Calculated properties

Compound & Symmetry & Functional & K$_{0}$ [GPa] \\
\hline
trigonal PdPtTe$_{2}$ & P$\bar{3}$m1, no. 164 & PET-OMAD-S (machine-learned potential) & 115 \\